Calculated properties

At the r2SCAN meta-GGA level, diffusion of W-site Ni via W vacancies in W shows a barrier to long-range migration in three dimensions of 1.78 eV, a highest solute-jump saddle-point energy E_sp of 0.87 eV, a Q (diffusion) of 5.16 eV, a vacancy formation energy of 3.67 eV and a solute-vacancy binding energy (positive when binding is favorable) of 0.29 eV.
According to r2SCAN+U, the (010) surface of MgTi11O20 in Cm (ending in Ti2O2 over 2 O, from the bulk band edges) has an ionization potential of 2.47 eV.
At the HSE06 hybrid DFT level, an interstitial F atom in bixbyite In₂O₃ in Ia-3, No. 206 (remark: F_i(+1) can rearrange into a lower defect; F_i can rearrange into a lower defect) shows a total spin moment for q = +1 of 2 Bohr magnetons.
At the r2SCAN meta-GGA level, the (110) facet of DyCr₄Al₈ in I4/mmm, No. 139 (terminated by a half-occupied layer of Cr over 2 Al) shows a γ_surf of 1.78 J/m².
At the r2SCAN with HSE06 band edges level, a Si antisite on the Mg site in MgSiAsP in Cc, No. 9 shows a number of unpaired electrons in the +2 charge state of 0.00, a number of unpaired electrons in the +1 charge state of 1 and a number of unpaired electrons in the 0 charge state of 0.00.
According to HSE06 hybrid DFT, a random alloy of Ga0.489Al0.511Sb in F-43m has a computed band gap of 1.42 eV.
According to r2SCAN with HSE06 band edges, a Ca antisite on the Ti site in orthorhombic CaTiO₃ in Pnma, No. 62 (remark: further charges may be stable; By its imaginary polar vibration the perfect crystal would distort at 0 K, and these numbers are for the undistorted form) has a (-1/-2) CTL above the VBM of 0.90 eV and a (-1/-2) CTL below the CBM of 3.03 eV.
At the HSE06 hybrid DFT level, the (40-1) facet of Ag₂HfTe₃ in C2/m, No. 12 (terminated by Te over a half-occupied layer of Ag and Te, from the bulk band edges) shows an ionization potential of 5.15 eV.